Simulation summary

crystal	case	theory	remark	result
MoO2Cl2 adsorbed on hydroxylated hexagonal La2O3(0001), with 10.0 OH per nm²	coverage 0.83 per nm², intact	ωB97M-V//r²SCAN+rVV10	not checked against measurements; partly dissociated, with a bond stretched by over 18%; one of several forms of this termination; the surface is metastable, as it has a lower form; a bond of the surface opens	adsorbate binding energy Eb (more negative = stronger binding) -3.07 eV
NH₂/NH-terminated amorphous Si₃N₄ (4.3 NH₂/nm², 4.3 NH/nm²)	bis(ethylcyclopentadienyl)ruthenium adsorbed on a full inhibitor layer of benzoic acid (bound by PhCOOH + NH2* → C7H5O2* + NH3; 4.3 per nm²), less one molecule per cell,, 1.16 nm² surface unit cell	transition-state theory on r²SCAN+rVV10	not checked against measurements; one patch of a glass that a learned potential made; the slab has a lower form; with estimated vibrations	Arrhenius Ea for molecular desorption at 250 °C 0.73 eV; log10 of the pre-exponential for desorption of the adsorbed molecule without reaction, in s⁻¹, at 250 °C 18.2; log10 of the rate coefficient for molecular desorption in s⁻¹ at 150 °C 9.5; log10 of the rate coefficient for molecular desorption in s⁻¹ at 250 °C 11.2; log10 of the rate coefficient for molecular desorption in s⁻¹ at 350 °C 12.3